First-principles data

With r2SCAN, we obtain for Ba5In2Bi [I4/mcm] a number of interstitial electrons per formula unit of 0.09.

With r²SCAN with HSE06 band edges, we obtain for Pb on Bi's site in La4Bi2O9 [P1] (site 1a at 0.62 0.08 0.32, in the growth that favours it most) (remark: further charges may be stable) a formation energy (EF = Eg/2) of -0.22 eV.

With HSE06 + SOC, we obtain for p-type transport in BaBiO2I [Cmcm] a S at carrier concentration 1e+18 cm⁻³ and T = 600 K of 746 μV/K, a S at carrier concentration 1e+19 cm⁻³ and T = 600 K of 548 μV/K, a S at carrier concentration 1e+20 cm⁻³ and T = 600 K of 351 μV/K and a S at carrier concentration 1e+21 cm⁻³ and T = 600 K of 171 μV/K.

With DD-RSH-CAM, we obtain for a sodium dopant on a zinc site in ZnInGaO4 [R3m] (remark: further charges may be stable; this method failed its lab check on such levels) a (+1/0) CTL above the VBM of 1.56 eV and a (+1/0) CTL below the CBM of 2.91 eV.

With r2SCAN, we obtain for BaNb2O3(PO4)2 [R-3c] a hole Fröhlich coupling constant of 7.57.

With r2SCAN, we obtain for RuIrF6 [R-3] an Ir NQCC (absolute value) of 31.5 MHz and a highest pure quadrupole resonance frequency of iridium of 15.8 MHz.

With r2SCAN, we obtain for the Mössbauer signal from 197Au nuclei in AuScS2 [C2/c] a quadrupole splitting (QS) at the Au site of -4.56 mm/s, an EFG tensor eigenvalue Vzz for Au of -43.0 ×10²¹ V/m² and an Au quadrupolar asymmetry parameter ηQ of 0.06.

With r2SCAN, we obtain for Ge3Si13 [P1] a polaron-renormalised hole mass of 0.29 m0.

With r²SCAN+rVV10 with HSE06 band edges, we obtain for a Pbam Bi2Al4O9(010)/R-3m Bi2Te2S(0001) heterostructure a CBO (Bi2Al4O9 relative to Bi2Te2S) of 2.68 eV.

Calculations on Ba2InTiO6 [Fm-3m] with r2SCAN yield a stiffness constant D in the magnon dispersion E = Dq² of 1130 meV Å² and an A_exch of 3.2 pJ/m.

With r²SCAN+rVV10, we obtain for HgAl2Se3 [C2/m] an EFG tensor eigenvalue Vzz for Hg of 7.37 ×10²¹ V/m², a Hg quadrupolar asymmetry parameter ηQ of 0.85, a Hg NQCC (absolute value) of 68.9 MHz and a highest pure quadrupole resonance frequency of mercury of 38.4 MHz.

With r²SCAN+U shifted to the HSE06 gap, we obtain for Ag3FeF7 [Cm] a coefficient of direct absorption for 589 nm light of 17 per μm.

With r²SCAN with HSE06 band edges, we obtain for an indium dopant on a hafnium site in ferroelectric orthorhombic HfO2 (under the most favorable growth conditions for the defect) (remark: further charges may be stable) a formation energy (EF = Eg/2) of -0.23 eV.

With r²SCAN + SOC, we obtain for Y2Co2Cu [C2/c] a μ_orb of Y (spins ∥ [0.32 0 1]) of -0.005 μ_B and a μ_orb of Co (spins ∥ [0.32 0 1]) of 0.073 μ_B.

With r2SCAN, we obtain for Ir2Te3 [Pbcn] an EFG tensor eigenvalue Vzz for Ir of 2.84 ×10²¹ V/m², an Ir quadrupolar asymmetry parameter ηQ of 0.71, an Ir NQCC (absolute value) of 56.0 MHz and a highest pure quadrupole resonance frequency of iridium of 30.3 MHz.

With r²SCAN with HSE06 band edges, we obtain for a tungsten-on-terbium antisite in Tb3WO6(BO3) [P63] (under the most favorable growth conditions for the defect) a formation energy (EF = Eg/2) of -0.65 eV.

Calculations on InAlAs2(110) contacted by Pt with r2SCAN yield an interfacial energy σ of -0.95 J m-2.

Calculations on interstitial Cu in Y2(CN2)3 [C2/m] (in the growth that favours it most) with r²SCAN with HSE06 band edges yield an E_form at the VBM (q = +3) of -0.13 eV.

With r²SCAN + SOC, we obtain for AgZn2F5 [Cmcm] an undoped electrical conductivity over relaxation time at 900 K of 0.00017 ×10¹⁸ per Ω m s.

With r2SCAN, we obtain for the Mössbauer signal from 193Ir nuclei in Tc3Ir [P63/mmc] a quadrupole splitting (QS) at the Ir site of -0.90 mm/s, an EFG tensor eigenvalue Vzz for Ir of -5.83 ×10²¹ V/m² and an Ir quadrupolar asymmetry parameter ηQ of 0.00.

With r²SCAN+U+rVV10, we obtain for Fe(N2H5)2(SO4)2 [P-1] an rms thermal displacement of O atoms parallel to c at 298 K of 0.129 Å.

With r2SCAN, we obtain for CaAuSn2 [Cmcm] an Au NQCC (absolute value) of 91.7 MHz and a highest pure quadrupole resonance frequency of gold of 52.7 MHz.

With r2SCAN, we obtain for SrLa2Rh [P63/mmc] an EFG tensor eigenvalue Vzz for Sr of 0.01 ×10²¹ V/m², an EFG tensor eigenvalue Vzz for La of 1.42 ×10²¹ V/m², a La quadrupolar asymmetry parameter ηQ of 0.00, a La NQCC (absolute value) of 7.07 MHz, a highest pure quadrupole resonance frequency of lanthanum of 1.51 MHz and an EFG tensor eigenvalue Vzz for Rh of -2.07 ×10²¹ V/m².

Calculations on SrFeNiAs2 [I-4m2] with r²SCAN + SOC yield a Fe orbital moment for magnetization along the c axis of 0.046 μ_B, a Fe orbital magnetic moment (spin quantization axis along [110]) of 0.065 μ_B and a Ni orbital magnetic moment (spin quantization axis along [110]) of -0.006 μ_B.